DFT results

Calculations on tetragonal Hf<sub>2</sub>ZrSnO<sub>8</sub> (space group #121) with revPBE yield a m<sub>h</sub>* (harmonic average over directions) of 1.574 mₑ.

With PBE+D3(BJ), we obtain for an ultrathin sheet of rhombohedral chromium silicon tritelluride (space group #148) (1L) a m<sub>h</sub>* (harmonic average over directions) of 0.254 mₑ and a largest atomic spin magnetic moment of 3.030 μB.

With DFT-PBEsol, we obtain for orthorhombic ScBN<sub>2</sub> (space group #26) a m<sub>h</sub>* (harmonic average over directions) of 0.689 mₑ and a maximum zone-centre vibrational frequency of the computational cell of 1048 cm-1.

With DFT-PBEsol, we obtain for cubic BaSrTiSnO<sub>6</sub> (space group #216) (remark: doubtful) a m<sub>h</sub>* (harmonic average over directions) of 1.075 mₑ.

With DFT-PBE, we obtain for Ga4InAlP3As3 (space group P1, triclinic) a m<sub>h</sub>* (harmonic average over directions) of 0.156 mₑ and a ΔH<sub>mix</sub> relative to In<sub>2</sub>Ga<sub>4</sub>P<sub>3</sub>As<sub>3</sub> (P1) and Al<sub>2</sub>Ga<sub>4</sub>P<sub>3</sub>As<sub>3</sub> (P1) of 10.49 meV atom⁻¹.

Calculations on rhombohedral calcium magnesium disilicate (space group #148) with DFT (LDA) (remark: doubtful) yield a m<sub>h</sub>* (harmonic average over directions) of 4.535 mₑ.

Calculations on orthorhombic RbAlHf<sub>2</sub>S<sub>4</sub>O<sub>2</sub> (space group #65) with DFT-PBE yield a m<sub>h</sub>* (harmonic average over directions) of 0.774 mₑ.

With PBEsol+D3(BJ), we obtain for trigonal SiSSe (space group #156) a m<sub>h</sub>* (harmonic average over directions) of 0.518 mₑ.

With DFT-r2SCAN, we obtain for monoclinic NaNCO (space group #8) a m<sub>h</sub>* (harmonic average over directions) of 2.469 mₑ.

Calculations on rhombohedral GeBi<sub>2</sub>S<sub>2</sub>Te<sub>2</sub> (space group #160) with DFT-PBE yield a m<sub>h</sub>* (harmonic average over directions) of 0.576 mₑ.

Calculations on an ultrathin sheet of monoclinic germanium monoarsenide (space group #12) (number of layers: 2) with r2SCAN+D3(BJ) yield a m<sub>h</sub>* (harmonic average over directions) of 0.667 mₑ.

Calculations on monoclinic SnSiO<sub>4</sub> (space group #5) with mBJ yield a m<sub>h</sub>* (harmonic average over directions) of 2.931 mₑ.